With DFT-PBEsol, we obtain for GaNbF6 [Fm-3m] a calculated minimum vertical band gap of 3.070 eV.
Calculations on VPt [P21/m] with DFT-HSE06 yield an electronic DOS in a window of about ±0.2 eV centered on the Fermi energy of 0.746 states/eV per atom and an average Fermi velocity of 4.166 10⁵ m/s.
With MACE-MPA-0 (machine-learned potential), we obtain for La2GaSi [Pmc2_1] a frequency of the lowest Γ-point optical mode (negative values denote imaginary frequencies) of 64.31 cm⁻¹.
Calculations on ordered CuBS1.5Se0.5 [C2] with DFT-r2SCAN yield a reciprocal of the direction-averaged inverse hole effective mass of 0.510 mₑ.
With DFT-r2SCAN, we obtain for MgInCu3Ag [R3m] an atomic volume of 15.5 Å³/atom.
With PBEsol+DMFT, we obtain for AlVGe [P4/nmm] a calculated VBM–CBM gap of 0.00 eV.
Calculations on RuRh3Al4 [P4/mmm] (on the lattice of RuCo3Al4) with DFT (LDA) yield an electronic DOS in a window of about ±0.2 eV centered on the Fermi energy of 0.191 states/eV per atom.
Calculations on SrAuSb [P-6m2] (uniaxial strain ε = -1.6% along [11-20]) with BEEF-vdW yield an electronic DOS in a window of about ±0.2 eV centered on the Fermi energy of 0.136 states/eV per atom, a total energy per atom referenced to zero strain of 2.009 meV atom⁻¹ and a uniaxial normal stress (compression negative) of -1.302 GPa.
With DFT-PBEsol, we obtain for TaRuCoZn [F-43m] a formation enthalpy of -0.30 eV atom⁻¹.
With DFT-r2SCAN, we obtain for RbAgZnS2 [C2/c] (on the lattice of RbNaZnS2) a frequency of the lowest Γ-point optical mode (negative values denote imaginary frequencies) of 23.41 cm⁻¹, an orientationally averaged electronic relative permittivity εr,∞ of 5.094 and a mean long-wavelength refractive index of 2.257.
With r2SCAN+rVV10, we obtain for MgTi2O4 [Fd-3m] (+2% uniaxial strain along [001]) an electronic DOS in a window of about ±0.4 eV centered on the Fermi energy of 0.593 states/eV per atom.
Calculations on Hf2CrN [R-3m] with DFT-HSE06 yield a formation enthalpy of -0.73 eV atom⁻¹.